DFT results

Task: estimate the optB86b-vdW result for Ge$_{3}$TeSe$_{2}$ in No. 156.
Answer: density 5.73 g/cm³ and energy above competing phases 8 meV/atom